Computed values

[r2SCAN meta-GGA] an O vacancy near the interface of SiO2 on the polar faces of 4H-SiC, 3.1 Å into the amorphous SiO2 from interface 1, the Si face, (0001), of 4H-SiC against SiO2, total charge 0, reaction: Si-Si + HF → Si-F + H-Si (remark: one path at one site in one model; only H's modes are counted, with one too many at the saddle; not checked against measurements): ZPE(TS) − ZPE(initial state), H isotope = -0.087 eV, zero-point energy correction to the forward activation energy, with deuterium = -0.062 eV, zero-point correction to the reverse barrier with hydrogen = -0.064 eV, ΔZPE of the reverse barrier with deuterium = -0.045 eV, zero-point vibrational energy (ZPVE) correction to the energy of reaction, with H = -0.023 eV, zero-point vibrational energy (ZPVE) correction to the energy of reaction, deuterium case = -0.017 eV
[rev-vdW-DF2] Mo(111) slab with a single Rh-for-Mo substitution at 5.2 Å depth (remark: this method missed its lab check on pure metals): formation energy of substitutional Rh on the Mo site (referenced to the elemental solids) = 0.62 eV
[DD-PBE0 on HSE06 geometries] wurtzite GaN [P63mc], Cd on Ga's site next to Mg on Ga's site, charge 0, spin 1, about Cs symmetry, nucleus: Ga with 4 N at 1.92 to 1.95 Å, 3.82 Å from the atom with the most spin, mean of 2 alike: ⁶⁹Ga nuclear quadrupole coupling eQV_zz/h = -5.20 MHz, atomic spin population (Voronoi partitioning) = 0.000 electrons
[rev-vdW-DF2 with HSE06 band edges] HfZrO4 [Cmmm], Pt on Zr's site, with the pure elements as reservoirs (remark: not checked against measurements): midgap formation energy = 9.28 eV, equilibrium charge state for a mid-gap Fermi level = 0.00 e
[r2SCAN meta-GGA] magnesium segregated at the Ru(0001)∥Ta-terminated WC-type TaN(0001) coincidence interface, one solute per 1.01 nm² of interface, lattice-matched at 16:13 surface cells with a 13.9° twist, mismatch strain of 2.2% and 2.2% taken up by TaN (remark: not checked against measurements; an idealized interface, with no sites tried inside the TaN; the host has moments that may be an artifact; the conductor would break within itself first): solute free-surface segregation energy, Ru fracture surface vs bulk Ru substitutional site (negative if favourable) = -1.75 eV
[r2SCAN on r2SCAN+rVV10 geometries] Si(100)-(2×1), with one H on each dimer atom, adsorbed product of the step Si-H* + Ni(acac)2 → Si-Ni(acac)* + Hacac, coverage 0.85 per nm² (remark: the product may have lower forms): change in vacuum level on adsorption (after minus before) = -0.44 eV
[r2SCAN meta-GGA] iridium [Fm-3m, cubic], oxygen-sulfur complex with each atom occupying its own iridium vacancy in an off-centre position, 108-site cell, pair separation 2.82 Å (lattice sites 2.72 Å apart), no host neighbours in common, CN(O–Ir) = 3, CN(S–Ir) = 4 (remark: this method missed its lab check on indium's pairs in Cu and Ag; may include binding to the vacancies beside the guests): binding energy (positive for attraction) = 0.960 eV
[transition-state theory on r2SCAN+rVV10] diamond(111) covered by a monolayer of H, one per top C atom, reaction C-H* + ZnEt2 → C-ZnEt* + C2H6 (ligand exchange on a hydrogen-ended surface), 0.88 nm² slab cell (remark: not checked against measurements): log10(rate/s⁻¹) per free site from the gas at 1 Torr, 100 °C = -27.6, log10(rate/s⁻¹) per free site from the gas at 1 Torr, 200 °C = -21.6, log10(rate/s⁻¹) per free site from the gas at 1 Torr, 300 °C = -17.7, log10(rate/s⁻¹) per free site from the gas at 1 Torr, 400 °C = -14.9, log10(k/s⁻¹) from the adsorbed state at 100 °C = -21.5, log10(k/s⁻¹) from the adsorbed state at 200 °C = -14.3
[HSE06 hybrid DFT] C-type yttrium(III) oxide, substitutional silicon impurity at the yttrium site neighboring a substitutional calcium impurity at the yttrium site, minimum-energy configuration at every charge state (remark: the supercell may bias an open shell's anisotropy; not checked against measurements): min. slope of formation energy vs. (001) biaxial tensile strain across orientational variants of the defect, q = +1, EF = VBM = 43 meV/%, maximum dE_f/dε over defect orientations for biaxial tensile strain in the (001) plane, q = +1, EF at the VBM = 110 meV/%, lowest slope of formation energy vs. tensile strain among defect orientations, uniaxial stress along [110], charge +1, Fermi level at the valence band maximum = 8 meV/%, max. dE_f/dε over orientations (uniaxial stress ∥ [110], tensile ε > 0, q = +1, EF = E_VBM) = 62 meV/%
[r2SCAN+rVV10] HfS2 (P-3m1) with Br on 5.56% of the S sites (1.7×10²¹ cm⁻³), bulk layered crystal, periodic array of neutral dopants, at the undoped r2SCAN+rVV10 lattice (remark: not checked against measurements): mean normal strain (εxx + εyy + εzz)/3 on freeing the cell = 0.315 %, stress-free strain along c = 1.146 %, lattice strain ε⊥c for an unconstrained cell = -0.101 %, dopant lattice expansion coefficient β = (Δa/a)/N = 1.90 Å^3, theoretical bandgap shift caused solely by the dopants' lattice strain = 0.045 eV
[B3LYP-D4/C-PCM] HF2⁻-induced rupture of the Ge–Ge bond in the model germanium cluster Ge(GeH3)3-GeH3 in water with NH4⁺ present, microsolvated by 3 additional H2O, c(preassociated etchant) = 1 mol/L, direct path without an adduct (remark: this method missed its lab check; ωB97M-V's barriers for Ge and SiGe are far above those from measured etch rates): free energy rise between the two structures that determine the ωB97M-V barrier (25 °C) = 181.5 kJ/mol
[PBE0-D3(BJ)//ωB97X-D3(BJ)] gas-phase adduct of Hf(OH)2F2 with H2O preceding protonolysis to Hf(OH)3F and HF, S = 0 (remark: not checked against measurements): relative enthalpy at 298 K (vs. separated reactants) = -57.3 kJ/mol
[r2SCAN meta-GGA] amorphous In-Zn oxide (In:Zn = 5:1), In atom (bonded to 5 O; to 6 O without the defect; 2.21 Å from the defect) at an O vacancy (charge 0; the missing O was bonded to 2 In and 2 Zn; nearest metals In at 1.6 Å, Zn at 1.9 Å, In at 2.2 Å, Zn at 2.7 Å and In at 3.8 Å) (remark: not checked against measurements; a learned potential made the glass; it may ionize in a larger cell; with the core hole its sign may differ): ΔEB(In 1s, initial state) with respect to the pristine-film In average = 0.16 eV, initial-state ΔBE(In 1s) vs. the same atom without the defect = 0.44 eV
[r2SCAN ΔSCF on HSE06 geometries] amorphous In3GaZn2O8 with an amorphous Al2O3 overlayer, O atom (bonded to 1 H at 0.98 Å, 1 Zn at 2.00 Å and 2 In at 2.11 to 2.50 Å; bonded to the added H; 6.6 Å into the amorphous In3GaZn2O8 from the other interface) at W on In's site with added H (charge +4; 7.1 Å into the amorphous In3GaZn2O8 from the interface) in a stack (remark: atoms' shifts narrowly missed their lab check; one small model of the interface; includes a wider rearrangement of the stack): O 1s binding energy shift relative to the average inside the defect-free amorphous In3GaZn2O8 = 2.56 eV
[HSE06 on r2SCAN geometries] indium gallium oxide (amorphous, 3 In per 1 Ga), In atom (bonded to 5 O and 1 H; to 5 O without the defect; 1.81 Å from the defect) at an O vacancy holding two H (charge 0; as two H on metals; the missing O was bonded to 3 In and 1 Ga; nearest metals Ga at 2.1 Å, In at 2.2 Å, In at 2.2 Å, In at 2.3 Å and In at 3.6 Å) (remark: such values missed their lab check, which had only other elements; a learned potential made the glass): QCC C_Q for In-115 = 290 MHz
[rev-vdW-DF2] single Ru adatom on monolayer h-BN under 1.5% of biaxial tension (remark: the same calculation in r2SCAN+rVV10 missed its lab check on barriers): hopping diffusion barrier E_hop along the lowest-barrier direction = 0.387 eV